Calculated properties

vdW-DF2 predicts that hexagonal YIrP (#187) has a second-order elastic constant C13 of 74.35 GPa, a second-order elastic constant C33 of 124.8 GPa, a second-order elastic constant C44 of 36.84 GPa, an isotropic Poisson ratio (VRH) of 0.360, a speed of sound (longitudinal, polycrystalline) of 4.377 km s⁻¹ and a polycrystalline shear wave velocity of 2.047 km s⁻¹.

LDA predicts that Ca3STe2 (P-3m1) has a second-order elastic constant C13 of 33.53 GPa, a second-order elastic constant C33 of 84.08 GPa, a second-order elastic constant C44 of 41.71 GPa, an isotropic Poisson ratio (VRH) of 0.231, a speed of sound (longitudinal, polycrystalline) of 4.782 km s⁻¹ and a polycrystalline shear wave velocity of 2.829 km s⁻¹.